Calculated properties

Task: estimate the rVV10 result for a sheet of PdTaNbSe6 [Cm] (2 layers).
Answer: mean nearest-neighbour distance 2.571 Å, thickness between the outermost atoms 10.22 Å and average layer-to-layer distance 6.280 Å

Q: What does DFT-PBEsol give for the (100) surface of LiSiNO [Pca21] (7.8 Å film)?
A: The mean nearest-neighbour distance is 1.689 Å, the slab thickness d between the centres of the outermost atoms is 6.232 Å and the shortest interatomic contact is 1.580 Å.

Task: estimate the DFT-PBE result for the In₂AlSbAs₂(112̄0) surface [P3m1] (8.7 Å thick).
Answer: mean nearest-neighbour distance 2.601 Å, slab thickness d between the centres of the outermost atoms 7.799 Å and shortest interatomic contact 2.453 Å

Q: What does DFT-PBE give for the InGaO₃(0001) surface [R3̄] (19.1 Å thick)?
A: The mean nearest-neighbour distance is 2.009 Å, the slab thickness d between the centres of the outermost atoms is 16.98 Å and the shortest interatomic contact is 1.941 Å.

Task: estimate the DFT-PBEsol result for the wurtzite aluminum nitride(101̄0) surface (16.2 Å thick).
Answer: mean nearest-neighbour distance 1.857 Å, slab thickness d between the centres of the outermost atoms 14.30 Å and shortest interatomic contact 1.770 Å

Task: estimate the DFT-PBEsol result for the SnGe₂SeTe₂(010) surface [Cm] (8.3 Å thick).
Answer: mean nearest-neighbour distance 2.715 Å, slab thickness d between the centres of the outermost atoms 6.643 Å and shortest interatomic contact 2.562 Å

Q: What does DFT-PBE give for the half-Heusler ScAuSn(110) surface [F4̄3m] (4.6 Å thick)?
A: The mean nearest-neighbour distance is 2.729 Å, the slab thickness d between the centres of the outermost atoms is 2.575 Å and the shortest interatomic contact is 2.648 Å.

Task: estimate the DFT-PBE result for the (11-20) surface of Cd2SSe [P3m1] (6.4 Å film).
Answer: mean nearest-neighbour distance 2.538 Å, slab thickness d between the centres of the outermost atoms 4.715 Å and shortest interatomic contact 2.472 Å